First-principles data

We ran PET-MAD-S 1.6 (machine-learned potential) on the CaSr4Ba(110) surface [P4/mmm, no. 123] (10.0 Å slab) (remark: doubtful: the cells may differ in a second way, such as a distortion that only some of them made, so their differences needn't come from the stated change) and found that its surface energy is 0.39 J/m2.
When the GaAu2Zr(110) surface [Fm-3m, no. 225] (4.6 Å slab) is calculated with r²SCAN, the surface energy is 1.07 J/m2.
When Ni3Pt2CoFe [P2/m, no. 10] is calculated with r²SCAN, the density of states within about 0.4 eV of the Fermi level is 0.889 states/eV per atom, the spin polarisation near the Fermi level is -65.67 % and the largest spin moment on one atom is 3.116 μB.
We ran r²SCAN on a neutral Sn vacancy (site 2 of 5) in Sn5Ge3Si4 [Pm] (24-atom cell, from the pure elements) and found that its defect formation energy is 1.84 eV.
We ran HSE on Pb substituting for Nb in Mg4ZrNb3N8 [R-3m] (1 in 6) and found that its density of states within about 0.4 eV of the Fermi level is 0.203 states/eV per atom.
We ran r²SCAN on a neutral O vacancy in La2BiO2 [I4/mmm] (25-atom cell, from the pure elements) and found that its defect formation energy is 6.12 eV.
We ran LDA on TiTa2SiC4 [P3m1, no. 156] and found that its calculated band gap is 0.00 eV.
We ran r²SCAN on a (001) surface slab of Ag3Au4La2 (approximately 7 Å thick, indexed in the ordered unit cell, with Pt on the outermost Au sites) and found that its work function is 3.71 eV.